DFT results

* Hf₂GeAs (P4/mmm): r2SCAN meta-GGA L* 72, CIELAB a* -2, CIELAB yellow-blue coordinate b* -2, C* value in CIELAB color space 3
* Zn₅Ga₂Al (Pbam): r2SCAN meta-GGA L* 93, CIELAB a* -2, CIELAB yellow-blue coordinate b* -3, C* value in CIELAB color space 4
* Zr₂ZnIn (P4/mmm): r2SCAN meta-GGA L* 74, CIELAB a* -1, CIELAB yellow-blue coordinate b* -1, C* value in CIELAB color space 2
* HfZrNbPd (P4mm): r2SCAN meta-GGA L* 83, CIELAB a* -3, CIELAB yellow-blue coordinate b* 8, C* value in CIELAB color space 9